First-principles data

* Hf atom in an interstitial position near the boundary between monoclinic HfO2(001) and amorphous SiO2, 1.1 Å inside a-SiO2 from interface 2, O coordination number 5 (q = +4) and 6 (q = -2): HSE (remark: one site in one model; one charge is only metastable; includes a wider rearrangement of the stack; the defect moves or rebonds away from this site; this method missed its lab check) (0/-1) charge transition level above the VBM of monoclinic HfO2 5.77 eV, ε(0/-1) below the conduction band minimum of monoclinic HfO2 -0.09 eV, (0/-1) charge transition level above the a-SiO2 VBM 6.38 eV, Ec − E(0/-1), amorphous SiO2 1.09 eV